According to HSE06 hybrid DFT, the point defect Pt_Sb in stibnite antimony sulfide (space group Pnma) (4c Wyckoff site, 5 S neighbors, mean distance 2.70 Å) (remark: this charge state isn't settled) has a distance from the Pt atom to its nearest neighbour, S (charge +2) of 2.34 Å, a displacement of the Pt atom from the lattice site (charge +2) of 0.43 Å, a distance from the Pt atom to its nearest neighbour, S (charge +1) of 2.32 Å, a displacement of the Pt atom from the lattice site (charge +1) of 0.39 Å, a distance from the Pt atom to its nearest neighbour, S (charge -1) of 2.35 Å and a displacement of the Pt atom from the lattice site (charge -1) of 0.19 Å.
At the r2SCAN meta-GGA level, the point defect Pt_Zn in Zn4SeS3 (space group P-43m) (chemically ordered alloy) (remark: this charge state isn't settled) shows a distance from the Pt atom to its nearest neighbour, S (charge +1) of 2.37 Å and a displacement of the Pt atom from the lattice site (charge +1) of 0.05 Å.